First-principles data

SiH3CH3 adsorbed on Si-terminated IrSi(011) (axes b < a < c) precovered with 7.6 Si per nm², 1.57 nm² cell
functional: rev-vdW-DF2
remark: this method missed its lab check on clean surfaces; it may split as it lands
change in adsorption energy relative to the clean surface (positive = weaker binding): -0.01 eV